Simulation summary

We ran DFT (PBEsol) on a Rb<sub>3</sub>Zn<sub>4</sub>As<sub>4</sub>Br(110) slab [No. 123] (remark: perhaps lowered by a distortion) and found that its surface energy is 0.4 J/m2.

When the (11-20) surface of GeSi7C8 [P3m1] is calculated with r2SCAN meta-GGA, the surface energy is 2.8 J/m2.

When an In<sub>2</sub>Ge<sub>3</sub>SiS<sub>2</sub>(01-15) slab [No. 156] is calculated with r2SCAN+rVV10 (remark: perhaps lowered by a distortion), the surface energy is 0.9 J/m2.

When a KIn<sub>3</sub>Cl<sub>6</sub>(210) slab [No. 26] is calculated with r2SCAN+rVV10 (remark: perhaps lowered by a distortion), the surface energy is 0.1 J/m2.